Simulation summary

PbSn2NbTi2Zr3 (space group Amm2, orthorhombic) | DFT-LDA (remark: doubtful: it includes the strain energy of another functional's geometry) | energy of mixing from Zr3Ti3Sn2Pb and Zr3Nb3Sn2Pb in the P-62m structure -17.82 meV/atom